Simulation summary

InMe3 adsorbed on Si(100)-(2×1), with one H on each dimer atom, coverage 0.85 per nm², reacted: split into InCH3 (on Si) and 2 × CH3 (on Si), 2 In-C bonds opened by r2SCAN+rVV10 (remark: not checked against measurements; other products may be lower) → reactive adsorption energy relative to the gas-phase molecule (negative = exothermic) -1.52 eV
Heusler MgNi2Sn, single-crystalline, (110) top surface, I ∥ [1-10], specularity parameter p = 0 at all surfaces by r2SCAN + a Boltzmann size-effect model (remark: not checked against measurements; its bulk resistivity comes from a calculation that missed its lab check) → electrical resistivity as a 5 nm thin film at 295 K 15.5 micro-ohm cm, electrical resistivity as a 10 nm thin film at 295 K 12.0 micro-ohm cm, electrical resistivity as a 20 nm thin film at 295 K 10.2 micro-ohm cm
Au adatom on the Al/Au-terminated (10-1) surface of P21/m AuAl, ideal bulk cut, most stable termination, unit cell with β = 92° by PBEsol + transition-state theory with r2SCAN vibrations (remark: the same calculation in r2SCAN missed its lab check on pure metals' adatoms; may depend on the cell's size; this ideal face wouldn't be stable in equilibrium) → log10[D_d (cm²/s)] along [010] at T = 300 °C -3.3
wurtzite Al0.67Sc0.33N alloyed with Ga at 16.7% of the cation sites, (0001) film, in-plane biaxial strain +3%, a single quasi-random Al24Sc16Ga8N48 configuration by r2SCAN+rVV10 (remark: the same calculation in HSE06 missed its lab check) → computed bandgap energy (counting any defect levels) 2.96 eV
interstitial H near the interface of SiO2 on Si0.5Ge0.5(001) strained to Si, site in a-SiO2 at 5.6 Å from interface no. 1, bound to 1 O in the +1 state and to 1 Si in the -1 state by HSE06 (remark: one site in one model; its depth differs with its charge; this method missed its lab check; includes rebonding) → mass-weighted displacement ΔQ between charge states +1 and -1 8.0 amu^½ Å
amorphous InGaZnO4 with 6.9 OH groups/nm², Al atom (bonded to 3 C, and to O of the surface) of intact adsorbed AlEt3, 0.86 nm⁻² coverage by r2SCAN ΔSCF on r2SCAN+rVV10 geometries (remark: not checked against measurements; one small patch, and a learned potential made the glass; the surface is metastable, as it has a lower form; at best metastable, as a reacted form is lower) → binding-energy shift of the Al 2p3/2 photoelectron peak relative to the Al site with 3 Al–C bonds in the gas-phase AlEt3 precursor -2.15 eV, initial-state part of the Al 2p3/2 shift (relative to Al bonded to 3 C in gaseous AlEt3) -1.12 eV, final-state (screening) part of the Al 2p3/2 shift (relative to Al bonded to 3 C in gaseous AlEt3) -1.03 eV
a 6-atom Ti cluster on monolayer WSe2, lowest form found, unreacted with the surface by HSE06+D3(BJ)//r2SCAN+rVV10 (remark: the same calculation in r2SCAN+rVV10 missed its lab check; rests on an intact structure that is metastable against reacting with the surface) → island binding energy per atom with respect to well-separated adatoms (> 0 if bound) 1.24 eV, average energy per atom needed to remove all atoms of the cluster from the surface to vacuum as free atoms 2.79 eV, E_4 + E_2 − E_N (adsorbed clusters, N the total number of atoms) 2.47 eV
substitutional chlorine impurity (Cl_O) in amorphous In-Ga-Zn-O of composition In:Ga:Zn = 3:1:1, at the oxygen site whose three bonds to indium measured 2.06, 2.06 and 2.17 Å before defect formation by HSE06 (relaxed in HSE06) (remark: a learned potential made the glass; not checked against measurements; one site in one model) → ΔE for filling V_O with ½Cl2 (q = 0 → +1, E_F = E_CBM, negative if favorable) -1.59 eV
LuB4 in P4/mbm, structure optimized with r2SCAN by PBEsol → product of bulk resistivity and electron mean free path for current along a, with constant mean free path 41.0 ×10⁻¹⁶ Ω m², ρ₀λ product along c (constant mean free path approximation) 18.2 ×10⁻¹⁶ Ω m², resistivity times electron mean free path (same λ for all states, from the directional mean of the conductivity) 28.9 ×10⁻¹⁶ Ω m²
bare Co(0001), Si atom (in C6H18N3Si; bonded to 3 N, and to 3 Co of the surface) of reacted SiH(NMe2)3 (split into C6H18N3Si (on Co) and H (on Co)), coverage 1.19 per nm² by RPBE ΔSCF on r2SCAN+rVV10 geometries (remark: not checked against measurements; other products may be lower) → core-level Si 2p3/2 binding-energy shift (relative to Si bonded to H and 3 N in gaseous SiH(NMe2)3, after adding the adsorbate-free surface's work function) -0.63 eV
amorphous In-Ga-Zn oxide (In:Ga:Zn = 3:1:2), Zn atom (neighbours O at 1.87, 1.91, 2.07 and 2.23 Å; H at 1.96 Å; nearest metal Zn at 2.88 Å; 1.96 Å from the defect) at an O vacancy holding two H (charge +1; as two H on metals; the missing O was bonded to 2 In, 1 Ga and 1 Zn; nearest metals In at 2.1 Å, In at 2.1 Å, Ga at 2.3 Å, Zn at 2.8 Å and Ga at 3.3 Å) by HSE06 on r2SCAN geometries (remark: a learned potential made the glass; the isotropic part lacks core polarization; this form is never the stable one in HSE06) → isotropic value of the ⁶⁷Zn hyperfine A tensor -48.3 MHz, smallest-magnitude ⁶⁷Zn A-tensor principal component -41.3 MHz, intermediate-magnitude ⁶⁷Zn A-tensor principal component -45.3 MHz, ⁶⁷Zn hyperfine principal value (largest in magnitude) -58.3 MHz
transition state for the gas-phase protolysis reaction ScCl3 + HCOOH → Sc(HCOO)Cl2 + HCl, singlet-state reaction by ωB97X-D3(BJ) → r_Sc–Cl (breaking bond) 2.57 Å, Mayer bond order of the breaking Sc–Cl bond 0.47, r_H–O (breaking bond) 1.56 Å, Mayer bond order of the breaking H–O bond 0.11, forming Sc–O bond length 2.06 Å, BO_Mayer(Sc–O) of the forming bond 0.81
aqueous conversion of [In(C2H2O2S)(H2O)4]⁺ (distorted octahedral, singlet, ligand bound by 1 carboxyl O and 1 thiol S) to [In(C2H2O2S)(H2O)5]⁺ (pentagonal bipyramidal, singlet, ligand bound by 1 carboxyl O and 1 thiol S), balanced by liquid water; ligand, in any protonation state: thioglycolate by PBE0-D3(BJ)/SMD//B3LYP-D4 with no outer waters (remark: not checked against measurements) → ΔG° at 25 °C 26.5 kJ/mol
AlCl3 adsorbed on bare GaN(10-10), coverage 1.01 per nm², intact by r2SCAN+rVV10 (remark: at best metastable, as a reacted form is lower in r2SCAN+rVV10) → surface preparation energy (distortion to the adsorption geometry) 1.49 eV, energy cost of distorting the adsorbate from its free geometry to its adsorbed geometry 2.83 eV, interaction energy (E_int) of the distorted fragments, adsorbate and surface -7.78 eV, adsorption energy contribution from nonlocal vdW correlation -0.47 eV, change in zero-point energy upon adsorption 0.03 eV, highest harmonic ν̃ of the adsorbate 537 1/cm
CH3NH* -> CH3N* + H* on RhSi(011) with the MnP structure, Si-terminated, in the b < a < c setting by RPBE//rev-vdW-DF2 → energy barrier for the surface reaction from the adsorbed initial state 1.89 eV
gas-phase dissociative ionization e⁻ + CF2=CFCH=CH2 → CF2CFCHCH⁺ (rearranged) + H + 2 e⁻, parent molecule: 1,1,2-trifluoro-1,3-butadiene by PBE0-D3(BJ)//ωB97X-D3(BJ) → thermodynamic energy threshold E_thr at 0 K 11.83 eV
HfO2/Si(001) interface with a nearby oxygen vacancy, 5.2 Å into amorphous HfO2 from interface 2, the lower (001) face of Si against HfO2, site bonded to 3 Hf by HSE06 (remark: one site in one model; shallow levels aren't counted; the defect moves or rebonds away from this site; a nearby site is lower; a lower structure may be missing) → q for all E_F within the Si band gap 2 e
p(2×1)-O/Mo(110) (0.5 ML, threefold hollow), surface Mo atom (bonded to O and 10 Mo, and to C of the adsorbate; 1.0 Å below the adsorbate-free surface's top heavy atom) beside intact adsorbed Mo(CO)6, 0.89 nm⁻² coverage by RPBE ΔSCF on r2SCAN+rVV10 geometries (remark: its lab check passed, but had no case like this; at best metastable, as a reacted form is lower) → Fermi-referenced Mo 3d5/2 XPS binding energy calibrated to a single measured peak 227.98 eV, E_B(Mo 3d5/2) − E_B(substrate Mo 3d5/2) 0.08 eV
bilayer of α-In2Se3-type Ga2Se3 (fourfold side down) on α-In2Se3-type Ga2Se3 (fourfold side up) in AcBbA BaAcB stacking, stacking sequence read from the bottom up, capital letters denote anions by HSE06 on r2SCAN+rVV10 geometries (remark: not checked against measurements) → VBM energy at 0.32 of the Γ→M path referenced to the vacuum level above -6.628 eV, contribution of layer 1 from the bottom to the valence band maximum 50 %, contribution of layer 2 from the bottom to the valence band maximum 50 %, Γ-point CB edge position vs. top vacuum level -4.961 eV, wavefunction weight on layer 1 from the bottom at the conduction band edge E_c 50 %, wavefunction weight on layer 2 from the bottom at the conduction band edge E_c 50 %
amorphous SiO2 on amorphous InGaZnO4, O atom (bonded to 1 H at 0.97 Å, 1 Zn at 2.14 Å and 2 In at 2.24 to 2.34 Å; bonded to the added H; 2.3 Å into the amorphous InGaZnO4 from the interface) at a Ga vacancy with added H (charge +1; spin moment 1 μB; 2.8 Å into the amorphous InGaZnO4 from the interface) in a stack by r2SCAN ΔSCF on HSE06 geometries (remark: atoms' shifts narrowly missed their lab check; one small model of the interface; the mean of any spin-split line; includes a wider rearrangement of the stack) → O 1s BE shift (reference: mean peak position inside the amorphous InGaZnO4, defect absent) 1.23 eV
C_Si in ScSi(010) (Sc-terminated, site depth 2.1 Å), axes c < a < b by RPBE on rescaled rev-vdW-DF2 geometries (remark: the same calculation in rev-vdW-DF2 missed its lab check on pure metals) → formation energy of substitutional C at the Si site with respect to CH4(g) − 2 H2(g) and Si(s) 3.68 eV
amorphous phase of In-Ga-Zn-O with 5:1:3 cation stoichiometry, O atom (bonded to 2 In, 1 Ga and 1 Zn; 2.93 Å from the defect) at interstitial H (charge -1; as a hydroxyl; nearest metals Zn at 2.3 Å, Zn at 2.6 Å, Zn at 2.6 Å, In at 2.7 Å and Ga at 3.0 Å) by HSE06 on r2SCAN geometries (remark: such values missed their lab check; a learned potential made the glass; it may ionize in a larger cell; metals trap two of the electrons, and in HSE06 such forms are almost never as stable as charge +1; the sign means little, as η is near 1) → C_Q (e²qQ/h) of ¹⁷O 1.66 MHz
alpha-Al2O3 in R-3c, C on O's site, charge +1, spin 1/2, about C1 symmetry, nucleus: Al with 5 O at 1.85 to 2.00 Å and 1 C at 2.06 Å, 2.06 Å from the atom with the most spin by DD-PBE0 on HSE06 geometries (remark: this charge is never the stable one) → aluminum-27 nuclear quadrupole coupling eQV_zz/h -4.11 MHz, N↑ − N↓ in the atom's Voronoi cell 0.035 electrons
Y adatom on Al-terminated D019 Al3Y(10-11), most stable termination, unreconstructed by r2SCAN (remark: not checked against measurements; its lowest form is Y on Al's site plus Al adatom; uses lower magnetic states in which it wasn't relaxed; this ideal face wouldn't be stable in equilibrium) → harmonic TST attempt frequency for the [010] hop 6.8 THz, unstable-mode frequency at the saddle point, [010] hop (magnitude) 1.0 THz
clean Ru(0001) surface, C atom (bonded to 3 C and Ru; one of 3 alike) of intact adsorbed (2,4-dimethylpentadienyl)(ethylcyclopentadienyl)ruthenium, 0.99 nm⁻² coverage by r2SCAN ΔSCF on r2SCAN+rVV10 geometries (remark: not checked against measurements; partly dissociated, with a bond stretched by over 18%) → core-level C 1s binding-energy shift (relative to C bonded to 3 C and Ru in gaseous Ru(EtCp)(dmpd), 1.43, 1.43, 1.50 and 2.15 Å from its heavy neighbours, after adding the adsorbate-free surface's work function) -0.36 eV, initial-state part of the C 1s shift (relative to C bonded to 3 C and Ru in gaseous Ru(EtCp)(dmpd), 1.43, 1.43, 1.50 and 2.15 Å from its heavy neighbours, after adding the adsorbate-free surface's work function) 1.99 eV, final-state (screening) part of the C 1s shift (relative to C bonded to 3 C and Ru in gaseous Ru(EtCp)(dmpd), 1.43, 1.43, 1.50 and 2.15 Å from its heavy neighbours, after adding the adsorbate-free surface's work function) -2.35 eV
YRhGe in Pnma, r²SCAN geometry, b < a < c setting by LAK → areal ballistic conductance for transport normal to the (001) plane 0.263 ×10¹⁵ S/m², areal ballistic conductance for transport normal to the (100) plane 0.274 ×10¹⁵ S/m², areal ballistic conductance for transport normal to the (010) plane 0.377 ×10¹⁵ S/m², areal ballistic conductance for transport normal to the (110) plane 0.357 ×10¹⁵ S/m², areal ballistic conductance for transport normal to the (101) plane 0.286 ×10¹⁵ S/m², areal ballistic conductance for transport normal to the (011) plane 0.375 ×10¹⁵ S/m²
amorphous phase of In-Ga-Zn-O with 4:1:1 cation stoichiometry, O atom (bonded to 4 In; 3.44 Å from the defect) at an O vacancy holding two H (charge 0; as two H on metals; the missing O was bonded to 3 In and 1 Ga; nearest metals In at 2.2 Å, In at 2.2 Å, In at 2.2 Å, Ga at 2.3 Å and In at 3.1 Å) by HSE06 on r2SCAN geometries (remark: such values missed their lab check; a learned potential made the glass) → C_Q (e²qQ/h) of ¹⁷O 2.69 MHz
gas-phase dissociative electron attachment e⁻ + BCl2(Me-amd) → BCl2⁻ + Me-amd, Me-amd: N,N'-dimethylacetamidinato by r2SCAN-D4//ωB97X-D3(BJ) (remark: not checked against measurements) → thermodynamic energy threshold E_thr at 0 K 3.84 eV
clean W(110) surface, reaction EtOH → C2H5O* + H* (by C-H scission; EtOH = ethanol), cell footprint 1.13 nm², gas pressure set to 10 Pa by transition-state theory on r2SCAN+rVV10 (remark: this method missed its lab check on sticking probabilities; with estimated vibrations) → log10 of the first-order pre-exponential factor for reaction of the adsorbed species in s⁻¹ at 250 °C 12.6, decadic logarithm of the rate coefficient in s⁻¹ for reaction out of the adsorbed state at 250 °C 7.7
gaseous FeF2(CO)4, name: tetracarbonyldifluoroiron by ωB97M-V without VV10//ωB97X-D3(BJ) (remark: a ground state's spin is unsure) → permanent dipole moment (PDM) 5.59 D
the aqueous cleavage of the Si-N bond of Si(OH)3-N(SiH3)2 (a cluster model of silicon nitride) by two HF, 3 further explicit waters, etchant at 1 mol/L, its parts already together, associative path by PBE0-D3(BJ)/SMD//B3LYP-D4 (remark: this method missed its lab check; the change with temperature is unreliable; ωB97M-V's Si-N barriers are far below those from measured etch rates) → log10 of the reaction rate per bond in 1/s from the Eyring equation at 80 °C with the preassociated etchant complex at 1 M 1.3
transition state of the gas-phase ligand exchange Cu(acac)2 + AlH3 → CuH(acac) + AlH2(acac), doublet path, step 2 of 2; acac: acetylacetonate by ωB97X-D3(BJ) → unsigned imaginary frequency ν_i 77 1/cm, Cu–Al distance for the extra bond between the two reactants 2.77 Å, Cu-Al MBO (additional reactant–reactant bond) 0.28, Hirshfeld partial charge summed over the first reactant's atoms 0.23 e, total spin population on the atoms of the first reactant 0.87